First-principles data

* cubic NaCd2 (space group Fd-3m): DFT-PBE density of electronic states g(E) within roughly 0.2 eV on either side of the Fermi level 0.335 states/eV per atom
* hexagonal TaNbC2 (space group P-6m2), under biaxial strain of +1.5% in the (0001) plane: DFT-PBE density of electronic states g(E) within roughly 0.2 eV on either side of the Fermi level 0.873 states/eV per atom, strain energy 9.373 meV per atom, avg. in-plane stress (+ = tension) 8.445 GPa
* tetragonal HfTiN2 (space group P4/mmm), under biaxial strain of +1% in the (100) plane: DFT-PBE density of electronic states g(E) within roughly 0.2 eV on either side of the Fermi level 0.410 states/eV per atom, average band velocity magnitude at E_F 7.347 10⁵ m/s
* monoclinic WAs2 (space group C2/m): r2SCAN+rVV10 density of electronic states g(E) within roughly 0.2 eV on either side of the Fermi level 0.356 states/eV per atom